Within r²SCAN+rVV10, LiTlPb2Br6 (R3) is found to have an electron density of states mass of 2.4 m_e, an effective density of conduction states at 300 K of 9.4e+19 per cm³, a distance to the next conduction band of 0.04 eV, a hole mass of 1.0 m_e, a hole density of states mass of 0.93 m_e and an effective density of valence states at 300 K of 2.3e+19 per cm³.
Within DFT (r2SCAN), Mn<sub>3</sub>Fe<sub>9</sub>Co (P1, triclinic) is found to have a plasma frequency of 3.97 eV, a rms Fermi velocity of 3.35 ×10⁵ m/s, a resistivity times mean free path of 13.5 ×10⁻¹⁶ Ω m², a lowest plasma frequency of 2.93 eV, a highest plasma frequency of 5.38 eV and a resistivity times mean free path along best axis of 7.81 ×10⁻¹⁶ Ω m².